DFT results

Task: estimate the r2SCAN+rVV10 result for rhombohedral Rb4AgU3S8 [R-3m].
Answer: E_f -1.58 eV/atom

Task: estimate the r²SCAN result for Ca3MgIr3 [Cmcm].
Answer: E_f -0.45 eV/atom

Task: estimate the r²SCAN result for monoclinic Bi4ZnO9 [P2/c].
Answer: E_f -1.11 eV/atom

Task: estimate the r2SCAN+U result for monoclinic Na2CoCl6 [P2_1/c].
Answer: E_f -1.18 eV/atom

Q: What does r2SCAN+U give for monoclinic AcCrSbO6 [Cc]?
A: The E_f is -2.49 eV/atom.

Q: What does r²SCAN give for orthorhombic FrLiCmO3 [Cmcm]?
A: The E_f is -2.34 eV/atom.

Q: What does r²SCAN give for monoclinic K2Pu3O6 [C2/m]?
A: The E_f is -2.92 eV/atom.

Task: estimate the r²SCAN result for tetragonal LiMgScF6 [P4_2nm].
Answer: E_f -3.87 eV/atom

Q: What does r²SCAN give for rhombohedral Co3VSe4 [R3m]?
A: The E_f is -0.47 eV/atom.

Task: estimate the r²SCAN result for MgPd2In6 [C2/m].
Answer: E_f -0.35 eV/atom

Task: estimate the r²SCAN result for tetragonal TaPd8 [I4/mmm].
Answer: E_f -0.33 eV/atom

Q: What does r2SCAN+rVV10 give for orthorhombic Cs2P3 [Fddd]?
A: The E_f is -0.62 eV/atom.

Task: estimate the r2SCAN+rVV10 result for CeAg2HgCl8 [P2/m].
Answer: E_f -1.37 eV/atom

Task: estimate the r²SCAN result for Zr6Co2Ru [Immm].
Answer: E_f -0.24 eV/atom

Q: What does r²SCAN give for trigonal Ta3Cr8Ga [P3m1]?
A: The E_f is 0.12 eV/atom.

Task: estimate the r²SCAN result for Ba2AuZn3Al4 [P-4m2].
Answer: E_f -0.34 eV/atom